First-principles data

HSE06 on r2SCAN geometries run on amorphous phase of In-Ga-Zn-O with 5:1:6 cation stoichiometry, Zn atom (bonded to 5 O at 2.00 to 2.24 Å), pristine, quenched model 4 (remark: such values missed their lab check; a learned potential made the glass) finished: C_Q (e²qQ/h) of ⁶⁷Zn = 17.9 MHz